DFT results

monoclinic HfO2 (P21/c), Ca on Hf's site next to Ti on Hf's site, charge -1, spin 1/2, about C1 symmetry, nucleus: O with 3 Hf at 2.05 to 2.13 Å, 2.73 Å from the atom with the most spin by HSE06 hybrid DFT (remark: this charge is never the stable one) => isotropic ¹⁷O HFCC -4.09 MHz, anisotropic ¹⁷O hyperfine coupling constant b (A∥ = a + 2b) -3.58 MHz, atomic spin population (Voronoi partitioning) 0.019 electrons, spin-up minus spin-down s occupation in the atom's PAW sphere 0.001 electrons, p-projected spin magnetization within the atom's PAW sphere 0.017 electrons